First-principles data

AuGaTe<sub>2</sub> (space group P-3m1) was studied in DFT (LDA), where its computed band gap equals 0.00 eV.
Within AM05, cubic WO<sub>3</sub> is found to have a computed band gap of 0.62 eV. As measured, WO3 (P21/c) has a band gap of 2.8 eV (n-type).